Simulation summary

Y3Fe2Al3O12 (Ia-3d)
functional: r2SCAN+U
electrons per atom (filled shells, O 2p): 5.1
band centre from the valence band top (filled shells, O 2p): -2.36 eV

rhombohedral rubidium lanthanum uranium selenide (Rb3La3USe8) (R-3m, #166)
functional: r2SCAN+rVV10 shifted to the HSE06 gap
theoretical onset above band gap: 0.16 eV
onset of direct absorption at 10 per μm: 4.01 eV
direct absorption at 589 nm: 0.00 per μm
efficiency of an ideal solar cell 0.5 μm thick by direct absorption: 2.5 %

La<sub>2</sub>Au<sub>3</sub>GaAl<sub>4</sub> (P-4m2, no. 115)
functional: DFT-r2SCAN
quadrupole coupling size (Ga): 37.0 MHz
highest NQR line (Ga): 18.5 MHz

Cs<sub>8</sub>AuI<sub>3</sub>Br<sub>4</sub> (R-3m, no. 166)
functional: r2SCAN+rVV10
volume: 50.4 Å³ per atom